{"formula": "lanthanum titanium trioxide", "sg": "P-1", "case": "neutral La self-interstitial, pure-element reservoirs, 30-atom supercell", "xc": "MACE-MPA-0 (machine-learned potential)", "defect formation enthalpy ΔH_f [eV]": 0.58}
{"formula": "Zn2Pd8P", "sg": "P4/mmm", "case": "neutral Pd-on-Zn antisite defect, pure-element reservoirs, 44-atom supercell", "xc": "GAM", "remark": "doubtful: it includes the strain energy of another functional's geometry", "defect formation enthalpy ΔH_f [eV]": 1.16}
{"formula": "AuCu3La2As4", "sg": "P-4m2", "case": "neutral As vacancy (site 1 of 3), pure-element reservoirs, 40-atom supercell", "xc": "PET-OMAD-S (machine-learned potential)", "defect formation enthalpy ΔH_f [eV]": 0.50}
{"formula": "ordered Ga1.5Al0.5NP", "sg": "Amm2", "case": "neutral P-on-Al antisite defect, pure-element reservoirs, 32-atom supercell", "xc": "PET-OMat-S (machine-learned potential)", "defect formation enthalpy ΔH_f [eV]": 2.48}
{"formula": "Sn2CaSb", "sg": "P4/mmm", "case": "neutral O in an interstitial position, pure-element reservoirs, 32-atom supercell", "xc": "r²SCAN", "defect formation enthalpy ΔH_f [eV]": -2.23}
{"formula": "PtRhScY", "sg": "P4mm", "case": "neutral Pt vacancy, pure-element reservoirs, 32-atom supercell", "xc": "BEEF-vdW", "remark": "doubtful: it includes the strain energy of another functional's geometry", "defect formation enthalpy ΔH_f [eV]": 2.24}
{"formula": "Ni5Pt3Ge5Si3", "sg": "Cm", "case": "neutral Ni-on-Ge antisite defect (site 2 of 4), pure-element reservoirs, 32-atom supercell", "xc": "r²SCAN", "defect formation enthalpy ΔH_f [eV]": 1.30}
{"formula": "AlFe4Hf", "sg": "F-43m", "case": "neutral Hf-on-Al antisite defect, pure-element reservoirs, 24-atom supercell", "xc": "r²SCAN", "remark": "doubtful", "defect formation enthalpy ΔH_f [eV]": -0.38}
{"formula": "Ru3Nb5", "sg": "P4/mmm", "case": "neutral Nb vacancy (site 3 of 3), ruthenium-rich, 32 atoms/cell", "xc": "HSE", "remark": "doubtful: it includes the strain energy of another functional's geometry", "defect formation enthalpy ΔH_f [eV]": 1.63}
{"formula": "AlNbC", "sg": "P4/nmm", "case": "neutral C vacancy, pure-element reservoirs, 48-atom supercell", "xc": "r²SCAN", "remark": "doubtful", "defect formation enthalpy ΔH_f [eV]": 0.19}
{"formula": "ordered InP0.5As0.25Sb0.25", "sg": "Pm", "case": "neutral P vacancy (site 4 of 4), pure-element reservoirs, 32-atom supercell", "xc": "r2SCAN+D4", "remark": "doubtful: it includes the strain energy of another functional's geometry", "defect formation enthalpy ΔH_f [eV]": 2.53}
{"formula": "Cu3Ni2Y2", "sg": "C2/m", "case": "neutral Cu-on-Ni antisite defect, pure-element reservoirs, 28-atom supercell", "xc": "MACE-MPA-0 (machine-learned potential)", "defect formation enthalpy ΔH_f [eV]": 0.11}
{"formula": "CuSc4YS8", "sg": "R3m", "case": "neutral Sc vacancy (4-fold site), pure-element reservoirs, 28-atom supercell", "xc": "GGA-PBEsol", "defect formation enthalpy ΔH_f [eV]": 6.82}
{"formula": "Ga6NP5", "sg": "P3m1", "case": "neutral Ga vacancy (site 6 of 6), 48-atom cell, from the pure elements", "xc": "r2SCAN-L", "remark": "doubtful: it includes the strain energy of another functional's geometry", "defect formation enthalpy ΔH_f [eV]": 4.06}
{"formula": "ordered Hf0.5Ti2.5N2", "sg": "P-1", "case": "neutral Ti vacancy (site 2 of 3), pure-element reservoirs, 30-atom supercell", "xc": "PET-OMat-S (machine-learned potential)", "defect formation enthalpy ΔH_f [eV]": 2.78}
{"formula": "ordered Sc2Cd0.5Zn0.5O4", "sg": "F-43m", "case": "neutral O self-interstitial, pure-element reservoirs, 28-atom supercell", "xc": "WC", "remark": "doubtful: it includes the strain energy of another functional's geometry", "defect formation enthalpy ΔH_f [eV]": 1.12}
{"formula": "AgScRb2F6", "sg": "Fm-3m", "case": "neutral Ag-on-Rb antisite defect, pure-element reservoirs, 30-atom supercell", "xc": "AM05", "remark": "doubtful: it includes the strain energy of another functional's geometry", "defect formation enthalpy ΔH_f [eV]": 4.82}
{"formula": "ordered In0.75Ga0.25As", "sg": "R3m", "case": "neutral F in an interstitial position, pure-element reservoirs, 48-atom supercell", "xc": "SOGGA", "remark": "doubtful: it includes the strain energy of another functional's geometry", "defect formation enthalpy ΔH_f [eV]": -2.31}
{"formula": "NiCuAl2", "sg": "Cm", "case": "neutral Ni-on-Al antisite (next to 9 Al and 3 Ni), 36-atom cell, from the pure elements", "xc": "GGA-PBEsol", "defect formation enthalpy ΔH_f [eV]": -0.37}
{"formula": "Al3AsSb2", "sg": "P6_3mc", "case": "neutral Al-on-As antisite defect, pure-element reservoirs, 48-atom supercell", "xc": "r²SCAN", "defect formation enthalpy ΔH_f [eV]": 3.32}
{"formula": "ordered Sn0.125Ge0.75Si0.125", "sg": "Amm2", "case": "neutral Ge-on-Si antisite defect, pure-element reservoirs, 32-atom supercell", "xc": "vdW-DF2", "remark": "doubtful: it includes the strain energy of another functional's geometry", "defect formation enthalpy ΔH_f [eV]": 0.07}
{"formula": "SnAuSb", "sg": "P3m1", "case": "neutral Sn-on-Sb antisite defect, pure-element reservoirs, 27-atom supercell", "xc": "HSE", "remark": "doubtful: it includes the strain energy of another functional's geometry", "defect formation enthalpy ΔH_f [eV]": -0.07}
{"formula": "ordered W0.75Mo0.25Se0.75Te1.25", "sg": "Cm", "case": "neutral Se vacancy (site 2 of 3), pure-element reservoirs, 24-atom supercell", "xc": "r2SCAN+rVV10", "defect formation enthalpy ΔH_f [eV]": 3.50}
{"formula": "GaCuMg4", "sg": "C2/c", "case": "neutral Cu-on-Ga antisite defect, pure-element reservoirs, 24-atom supercell", "xc": "r²SCAN", "defect formation enthalpy ΔH_f [eV]": 0.45}